Simulation summary

[a mean-field microkinetic model on r2SCAN+rVV10//rev-vdW-DF2 (worse than guessing on published processes)] Ni growth on Ni(111) by thermal ALD with Ni(tmeda)Cl2 and N2H4 pulses, in that order, doses: 10 Pa for 2 s then 100 Pa for 10 s, with 5 s purges, tmeda: tetramethylethylenediamine (remark: this model missed its lab check; the model has no sink for the precursor's carbon, so any that stays limits growth; the precursor may be bound too weakly, as this method favours another spin; saturation is unsure, as dense layers rebuild the surface; self-limited growth): net Ni GPC at 400 °C = 0.68 atoms/nm²